Computed values

r²SCAN predicts that SrCaBe4Al4N8 [P4/m, no. 83] has a calculated smallest direct gap of 3.48 eV.